According to r²SCAN, PdPt₃S₈ [No. 12] (remark: doubtful: the cell and its end members may not have kept one structure) has an energy of mixing from PtS2 and PdS2 in the Pnnm structure of 47.3 meV/atom.
At the r²SCAN level, W substituting for Al (6-fold site) in δ-Pd2Al3 [P-3m1] (3.7% W) shows a density of states within about 0.4 eV of the Fermi level of 0.289 states/eV per atom.
At the SevenNet-0+D3(BJ) (machine-learned potential) level, CuAgC₈N₆ [No. 8] shows a volume of 14.2 Å³/atom.
At the mBEEF level, a neutral Sn-site vacancy (site 3 of 4) in Sn₁₂GeSiO₁₆ [No. 156] (30-atom cell, from the pure elements) (remark: doubtful: it includes the strain energy of another functional's geometry) shows a formation energy of 3.15 eV.
At the SCAN+rVV10 level, the (110) surface of MgHfPt2Sb2 [I-42d] (6.7 Å film) shows a work function of 4.42 eV.
At the GGA-PBEsol level, Cd2Zn2S3Se [Cm] (remark: doubtful) shows a static dielectric constant of 9.7.
According to r²SCAN+D3(BJ), Te₆As₇P [No. 6] has a density of states within about 0.4 eV of the Fermi level of 0.201 states/eV per atom.
According to HISS, a CdHg₂S₃(010) slab [No. 44] (12.4 Å film) (remark: doubtful: it includes the strain energy of another functional's geometry) has a surface energy of 0.25 J/m2.
According to PET-OMAD-S (machine-learned potential), Au₄Ag₂LiCd₂ [No. 8] has a transverse speed of sound in a polycrystal of 1.513 km/s and an elastic Debye temperature of 197.6 K.
According to GGA-PBEsol, ZrNbCAs [No. 164] has a density of states within about 0.4 eV of the Fermi level of 0.222 states/eV per atom.
According to GGA-PBEsol, the (010) surface of TaPd6Cu5 [Cmmm] (11.8 Å film) has a calculated band gap of 0.00 eV.
According to HSE, an Ag dopant on an In site in Sr₂AuIn₆ [No. 164] (1 in 36) has a density of states within about 0.4 eV of the Fermi level of 0.445 states/eV per atom.
At the SevenNet-0 (machine-learned potential) level, a Ti dopant on a Pt site (next to 10 Pt and 2 V) in VPt₈ [No. 139] (1 in 24) shows a substitution energy of -3.11 eV.
According to GGA-PBEsol, a Ti₂FePt(110) slab [No. 123] (8.1 Å film) has a work function of 4.36 eV.
According to PBEsol+DMFT, BaCa₂Ti₂H₁₄ [No. 139] has a largest lasting moment of a d shell in the paramagnet of 0.000 μB and a largest instantaneous moment of a d shell of 1.574 μB.
According to OFR2, a Ga dopant on an Al site (site 2 of 3) in Pt₂NiAl₃ [No. 160] (4.76% Ga) has a density of states within about 0.4 eV of the Fermi level of 0.504 states/eV per atom.
At the r²SCAN+SOC level, a TaWAu(100) slab [No. 129] (8.2 Å film) shows a work function of 4.25 eV.
At the HSE level, SrMgIrO₆ [No. 149] shows a calculated band gap of 0.00 eV.
At the HSE level, the (10-10) surface of BaRhPt2Ga4 [R-3m] (3.7 Å film) (remark: doubtful) shows a density of states within about 0.2 eV of the Fermi level of 0.450 states/eV per atom.
According to GGA-PBEsol, LuGaO₃ [No. 167] has a hole mass (harmonic mean over directions) of 1.076 m_e and a highest zone-centre vibration of the computed cell of 705.7 cm⁻¹.
According to r²SCAN, a neutral Ge vacancy (3-fold site) in Sr2Au2Ge3 [P21/m] (28-atom cell) has a density of states within about 0.4 eV of the Fermi level of 0.352 states/eV per atom.
According to r²SCAN0, cubic pyrochlore calcium pyroniobate has a calculated widest gap near the Fermi level of 4.044 eV and a calculated gap between filled and empty levels of 4.044 eV. Experiment gives Ca2Nb2O7 (phase not stated) a band gap of 4.3 eV (powder).
At the r²SCAN+rVV10 level, a CaNiPN(100) slab [No. 129] (5.4 Å film) shows a surface energy of 1.60 J/m2.
At the r²SCAN level, a sheet of Si2Te3 [P-31m] (1 layer) (remark: doubtful) shows a work function of 4.75 eV.